DFT results

When cubic Si (100) with an orthorhombic PrScO₃ (100) overlayer, coincidence cell 2 is calculated with r2SCAN+rVV10, the work of separation is 1.60 J/m², the shortest distance across is 1.70 Å and the interface dipole is -1.82 eV. We ran r2SCAN+rVV10 on orthorhombic BaPd (111) with a cubic LuS (100) overlayer and found that its work of separation is 1.19 J/m², its shortest distance across is 2.52 Å and its contact potential is -0.317 eV. When tetragonal SnO₂ (110) with an anti-K2NiF4-type Ca₄Bi₂O (001) overlayer, coincidence cell 2 is calculated with r2SCAN+rVV10, the work of separation is 1.19 J/m², the shortest distance across is 2.23 Å and the interface dipole is -1.41 eV. When Ag (001) on top of Sr-terminated SrSnO₃ (010) is calculated with r2SCAN+rVV10 (remark: this method failed a lab check: a work of adhesion's change between two substrates), the work of separation is 0.720 J/m², the work of adhesion (at most twice the metal's surface energy) is 0.724 J/m² and the contact angle is 116 degrees.